{"compound": "reduced-density amorphous InGaZnO4 (ρ = 5.24 g cm⁻³)", "system": "Zn atom (neighbours O at 1.90, 1.98, 1.99 and 2.20 Å; nearest metal Zn at 3.06 Å; 2.6 Å from the defect) at interstitial H (charge +1; as a hydroxyl; nearest metals Zn at 2.6 Å, In at 2.6 Å, In at 2.7 Å, Zn at 2.9 Å and Zn at 3.1 Å)", "method": "r2SCAN", "remark": "such values missed their lab check; a learned potential made the glass", "nuclear quadrupole coupling constant C_Q of ⁶⁷Zn [MHz]": 28.5, "EFG asymmetry parameter η": 0.06}